Simulation summary

formula; system; functional; remark; quadrupole coupling C_Q of ¹⁷O [MHz]
melt-quenched amorphous InGaZnO₄ (quench rate 270 K/ps); "O atom (bonded to 1 In, 1 Ga and 2 Zn; 2.39 Å from the defect) at interstitial H (charge -1; as H on metal; nearest metals Ga at 1.6 Å, Ga at 2.2 Å, In at 2.2 Å, Ga at 2.8 Å and Zn at 3.0 Å)"; LAK on r2SCAN geometries; "such values missed their lab check; a learned potential made the glass; usually not the lowest form at this charge"; -2.16